crystal & space group & measured & functional & result \\
\hline
elpasolite BiF$_{6}$NaRb$_{2}$ & - & - & r²SCAN shifted to the HSE06 gap & refractive index extrapolated to infinite wavelength 1.54; high-frequency dielectric constant 2.37; index of refraction n for 589 nm light 1.55; Abbe coefficient 47; energy at which direct absorption first reaches 1 per micrometre 6.49 eV; calculated onset–gap separation (E$_{onset}$ − E$_{gap}$) 0.09 eV \\
As$_{2}$K$_{3}$LiO$_{7}$ & C222$_{1}$ & - & r²SCAN shifted to the HSE06 gap & refractive index extrapolated to infinite wavelength 1.61; high-frequency dielectric constant 2.58; index of refraction n for 589 nm light 1.62; birefringence in the long-wavelength limit 0.012; birefringence (λ = 589 nm) 0.012; Abbe coefficient 56 \\
FeMoO4F & C2/c & - & r²SCAN+U shifted to the HSE06 gap & refractive index extrapolated to infinite wavelength 1.99; high-frequency dielectric constant 3.97; index of refraction n for 589 nm light 2.06; birefringence in the long-wavelength limit 0.114; birefringence (λ = 589 nm) 0.137; Abbe coefficient 19 \\
H$_{2}$KO$_{6}$P$_{2}$V & Cmc2$_{1}$ & - & r²SCAN+U shifted to the HSE06 gap & refractive index extrapolated to infinite wavelength 1.65; high-frequency dielectric constant 2.73; index of refraction n for 589 nm light 1.67; birefringence in the long-wavelength limit 0.075; birefringence (λ = 589 nm) 0.087; Abbe coefficient 36 \\
TbNi(SO4)(OH)3 & Pnma & - & r²SCAN+U shifted to the HSE06 gap & refractive index extrapolated to infinite wavelength 1.70; high-frequency dielectric constant 2.89; index of refraction n for 589 nm light 1.71; birefringence in the long-wavelength limit 0.020; birefringence (λ = 589 nm) 0.021; Abbe coefficient 66 \\
GeSbSe & Pnna & - & r²SCAN+rVV10 shifted to the HSE06 gap & refractive index extrapolated to infinite wavelength 3.22; high-frequency dielectric constant 10.4; index of refraction n for 589 nm light 4.30; birefringence in the long-wavelength limit 0.082; birefringence (λ = 589 nm) 0.612; energy at which direct absorption first reaches 1 per micrometre 1.76 eV \\
F$_{6}$Hg$_{2}$OZn$_{2}$ & Fd$\bar{3}$m & - & r²SCAN shifted to the HSE06 gap & refractive index extrapolated to infinite wavelength 1.79; high-frequency dielectric constant 3.20; index of refraction n for 589 nm light 1.83; energy at which direct absorption first reaches 1 per micrometre 4.25 eV; calculated onset–gap separation (E$_{onset}$ − E$_{gap}$) 1.68 eV; energy at which direct absorption first reaches 10 per micrometre 4.43 eV \\
KPaI6 & C2/m & - & r²SCAN+rVV10 shifted to the HSE06 gap & refractive index extrapolated to infinite wavelength 2.05; high-frequency dielectric constant 4.20; index of refraction n for 589 nm light 2.22; birefringence in the long-wavelength limit 0.027; birefringence (λ = 589 nm) 0.045; energy at which direct absorption first reaches 1 per micrometre 2.70 eV \\
CrFe$_{4}$LiO$_{8}$ & C2/m & - & r²SCAN+U shifted to the HSE06 gap & refractive index extrapolated to infinite wavelength 2.23; high-frequency dielectric constant 4.97; index of refraction n for 589 nm light 2.35; birefringence in the long-wavelength limit 0.098; birefringence (λ = 589 nm) 0.120; Abbe coefficient 12 \\
Cs3RbOs2O8 & P-3m1 & - & r²SCAN shifted to the HSE06 gap & refractive index extrapolated to infinite wavelength 1.81; high-frequency dielectric constant 3.27; index of refraction n for 589 nm light 1.87; birefringence in the long-wavelength limit 0.055; birefringence (λ = 589 nm) 0.059; energy at which direct absorption first reaches 1 per micrometre 2.56 eV \\
Al$_{2}$Mg$_{2}$Te$_{5}$ & P$\bar{3}$m1 & - & r²SCAN+rVV10 shifted to the HSE06 gap & refractive index extrapolated to infinite wavelength 2.70; high-frequency dielectric constant 7.30; index of refraction n for 589 nm light 2.99; birefringence in the long-wavelength limit 0.145; birefringence (λ = 589 nm) 0.295; energy at which direct absorption first reaches 1 per micrometre 2.27 eV \\
AuSO$_{4}$ (gold(II) sulfate) & C2/c & - & r²SCAN shifted to the HSE06 gap & refractive index extrapolated to infinite wavelength 1.89; high-frequency dielectric constant 3.58; index of refraction n for 589 nm light 2.04; birefringence in the long-wavelength limit 0.222; birefringence (λ = 589 nm) 0.344; energy at which direct absorption first reaches 1 per micrometre 2.47 eV \\
Pt(SO4)2 & P21/c & - & r²SCAN+rVV10 shifted to the HSE06 gap & refractive index extrapolated to infinite wavelength 2.85; high-frequency dielectric constant 8.12; index of refraction n for 589 nm light 1.78; birefringence in the long-wavelength limit 0.701; birefringence (λ = 589 nm) 0.978; energy at which direct absorption first reaches 1 per micrometre 0.94 eV \\
Br$_{4}$CdCu & P2$_{1}$/c & - & r²SCAN+rVV10 shifted to the HSE06 gap & refractive index extrapolated to infinite wavelength 2.15; high-frequency dielectric constant 4.61; index of refraction n for 589 nm light 2.54; birefringence in the long-wavelength limit 0.137; birefringence (λ = 589 nm) 0.183; energy at which direct absorption first reaches 1 per micrometre 2.15 eV \\
F$_{6}$Fe$_{3}$O$_{8}$P$_{3}$Rb & C2/c & - & r²SCAN+U shifted to the HSE06 gap & refractive index extrapolated to infinite wavelength 1.56; high-frequency dielectric constant 2.42; index of refraction n for 589 nm light 1.57; birefringence in the long-wavelength limit 0.016; birefringence (λ = 589 nm) 0.017; Abbe coefficient 61 \\
KCrSnO4 & Pm & - & r²SCAN+U shifted to the HSE06 gap & refractive index extrapolated to infinite wavelength 1.81; high-frequency dielectric constant 3.29; index of refraction n for 589 nm light 1.85; birefringence in the long-wavelength limit 0.147; birefringence (λ = 589 nm) 0.162; Abbe coefficient 34 \\
CdO$_{6}$RhSr$_{2}$ & P2$_{1}$/c & - & r²SCAN shifted to the HSE06 gap & refractive index extrapolated to infinite wavelength 2.86; high-frequency dielectric constant 8.16; index of refraction n for 589 nm light 2.80; birefringence in the long-wavelength limit 0.036; birefringence (λ = 589 nm) 0.398; energy at which direct absorption first reaches 1 per micrometre 1.60 eV \\
CsNp$_{3}$Rb$_{2}$S$_{8}$ & R3m & - & r²SCAN+rVV10 shifted to the HSE06 gap & refractive index extrapolated to infinite wavelength 2.30; high-frequency dielectric constant 5.27; index of refraction n for 589 nm light 2.48; birefringence in the long-wavelength limit 0.309; birefringence (λ = 589 nm) 0.424; energy at which direct absorption first reaches 1 per micrometre 1.58 eV \\
Ag$_{2}$F$_{8}$SrZr & Pmmm & - & r²SCAN shifted to the HSE06 gap & refractive index extrapolated to infinite wavelength 1.59; high-frequency dielectric constant 2.54; index of refraction n for 589 nm light 1.61; birefringence in the long-wavelength limit 0.013; birefringence (λ = 589 nm) 0.015; Abbe coefficient 59 \\
Ba$_{2}$CaO$_{6}$U & P2$_{1}$/c & - & r²SCAN shifted to the HSE06 gap & refractive index extrapolated to infinite wavelength 1.95; high-frequency dielectric constant 3.80; index of refraction n for 589 nm light 1.99; birefringence in the long-wavelength limit 0.016; birefringence (λ = 589 nm) 0.017; Abbe coefficient 36 \\
ordered AgGa$_{0.5}$Al$_{0.5}$O$_{2}$ & I$\bar{4}$ & - & r²SCAN shifted to the HSE06 gap & refractive index extrapolated to infinite wavelength 1.94; high-frequency dielectric constant 3.78; index of refraction n for 589 nm light 2.04; birefringence in the long-wavelength limit 0.019; birefringence (λ = 589 nm) 0.009; energy at which direct absorption first reaches 1 per micrometre 2.31 eV \\
C10H14N4S2 & P21/c & - & r²SCAN+rVV10 shifted to the HSE06 gap & refractive index extrapolated to infinite wavelength 1.80; high-frequency dielectric constant 3.24; index of refraction n for 589 nm light 1.85; birefringence in the long-wavelength limit 0.234; birefringence (λ = 589 nm) 0.274; Abbe coefficient 22 \\
Rh$_{2}$Se$_{4}$Zn & Fd$\bar{3}$m & - & r²SCAN shifted to the HSE06 gap & refractive index extrapolated to infinite wavelength 3.49; high-frequency dielectric constant 12.2; index of refraction n for 589 nm light 4.62; energy at which direct absorption first reaches 1 per micrometre 1.62 eV; calculated onset–gap separation (E$_{onset}$ − E$_{gap}$) 0.28 eV; energy at which direct absorption first reaches 10 per micrometre 1.97 eV \\
AsS (arsenic(II) sulfide) & C2/m & AsS (realgar, P21/c): refractive index = 2.684 (at 589 nm, biaxial crystal), size of the birefringence = 0.166 (at 589 nm) & r²SCAN+rVV10 shifted to the HSE06 gap & refractive index extrapolated to infinite wavelength 2.78; high-frequency dielectric constant 7.72; index of refraction n for 589 nm light 3.08; birefringence in the long-wavelength limit 0.406; birefringence (λ = 589 nm) 0.744; energy at which direct absorption first reaches 1 per micrometre 1.69 eV \\